DFT results

| crystal | space group | case | theory | defect's formation energy in mid-gap, under the growth that favours it [eV] | interstitial's formation energy in mid-gap, from its element [eV] |
|---|---|---|---|---|---|
| orthorhombic Bi3NbO7 | #20 | Cu in an interstitial position | the study of a defect (r²SCAN, against HSE06's band edges) | 1.32 | 1.32 |